Calculated properties

Compound	Symmetry	Case	Theory	Lowest zone-center optical phonon frequency (negative if imaginary) [cm^-1]
Mn-Fe-Co compound MnFe2Co3	No. 123	+1.2% biaxial strain in the (110) plane	DFT (r2SCAN)	148.9